According to ωB97M-V//r2SCAN+rVV10, atomic Br on m-ZrO2(-111) with 4.5 bridging OH per nm² (hydroxylated surface) (adsorbate surface density 0.75 × 10¹⁸ m⁻²) (remark: not checked against measurements) has an adsorption energy (negative if bound) of -0.81 eV and an adsorption energy (against half a free Br2 molecule) of 0.21 eV.
According to PBE0-D3(BJ)//ωB97X-D3(BJ), the gas-phase ligand exchange SiF4 + Al(C2H5)3 → SiF3CH2CH3 + Al(C2H5)2F (remark: not checked against measurements) has a reaction enthalpy at 298 K of -76.8 kJ/mol.
At the r2SCAN on r2SCAN+rVV10 geometries level, a C atom (bonded to 3 H and Al; one of 2 alike) of intact adsorbed AlMe2Cl on Ir(111)-(2×2)-O (θ = 1/4, fcc sites) (adsorbed at a surface density of 0.98 × 10¹⁴ per cm²) (remark: at best metastable, as a reacted form is lower) shows a Bader charge of C (ground state) of -0.70 e, a Bader charge of C (with the core hole, counting its charge) of -1.36 e and an adsorbate's gain of Bader electrons with the core hole (which overstates the charge transfer) of 0.26.
According to rev-vdW-DF2//r2SCAN+rVV10, the reaction Si2Cl6 → SiCl3* + SiCl3* on bare (100) face of TiN (simulation cell cross-section 1.16 nm²) (remark: not checked against measurements) has a reaction energy (from the separated reactants to the adsorbed products, with the surface annealed) of -2.89 eV.
At the r2SCAN-D4//PBE0-D3(BJ) level, the gas-phase reaction Ga(dmap) + H2O → Ga(OH) + Hdmap (dmap: 1-dimethylamino-2-propoxo) (remark: not checked against measurements; the saddle lies below the separated products; the reactants first form a complex; the barrier from the reactants' complex may be much higher) shows an activation enthalpy at 298 K (one step, from separated reactants) of -26.9 kJ/mol.
At the ωB97X-D3(BJ) level, the product complex of the gas-phase reaction MoH2Cp2 + Si(NH2)4 → MoH(NH2)Cp2 + SiH(NH2)3 (singlet; second reactant: a molecular model of an amino group; surface modeled: silicon nitride) shows an entropy at 298 K and 1 bar relative to the separated reactants of -147.9 J/(mol K) and a total Hirshfeld charge on the first reactant's atoms of 0.22 e.
According to r2SCAN+rVV10, an unsupported 5-cation-layer (111) slab cleaved from ferroelectric o-HfO2 (Pca21) (polarization along c, HCl adsorbed on both sides, 1 per side per 45 Å² surface cell) (remark: not checked against measurements) has a mean bond length of Cl bound to 1 cation (at the polarization's positive face) of 2.52 Å, a mean Bader charge of Cl bound to 1 cation (at the polarization's positive face) of -0.70 e, a mean bond length of O bound to 3 cations (at the polarization's positive face) of 2.14 Å, a mean Bader charge of O bound to 3 cations (at the polarization's positive face) of -1.32 e, a mean bond length of O bound to 4 cations (at the polarization's positive face) of 2.17 Å and a mean Bader charge of O bound to 4 cations (at the polarization's positive face) of -1.34 e.
According to r2SCAN with semicore states, an O atom (bonded to 2 In and 1 Ga at 1.83 to 2.09 Å) in In-Ga-O in the amorphous phase (In:Ga at. ratio 3:1) (pristine structure from quench run 1) (remark: such values missed their lab check; a learned potential made the glass) has a quadrupole coupling C_Q of ¹⁷O of 5.36 MHz.
At the r2SCAN level, vacant O site near the boundary between non-crystalline Al2O3 and non-crystalline In3GaZn2O8 (5.1 Å into the amorphous Al2O3 from interface 2, total charge +1, reaction: H in the O vacancy → the vacancy + H on a nearby anion) (remark: one path at one site in one model; only H's modes are counted; not checked against measurements) shows a zero-point correction to the forward barrier (with hydrogen) of -0.068 eV, a zero-point correction to the forward barrier (with deuterium) of -0.048 eV, a zero-point correction to the reverse barrier (with hydrogen) of -0.169 eV, a zero-point correction to the reverse barrier (with deuterium) of -0.120 eV, a zero-point correction to the reaction energy (with hydrogen) of 0.101 eV and a zero-point correction to the reaction energy (with deuterium) of 0.072 eV.
At the PBE0-D3(BJ)//ωB97X-D3(BJ) level, the gas-phase dissociative electron attachment e⁻ + AlCl3(NHMe2) → AlCl2(NHMe2) + Cl⁻ (remark: not checked against measurements) shows a thermochemical threshold energy at 0 K of 1.74 eV.
According to r2SCAN, substitutional Cl on Ni sites at the (101) twin boundary of MnP-type NiSi (substitutional at the most compressed Ni site, one solute per 1.01 nm²) (remark: not checked against measurements; the solute relaxes over 1 Å off that site) has a segregation energy from a substitutional site in bulk NiSi (negative if bound) of -2.46 eV.
According to rev-vdW-DF2, CCHCHCCCHO/Rh(211) (remark: this method missed its lab check) has a formation energy (against CH4(g), H2O(g) and H2(g)) of 6.06 eV.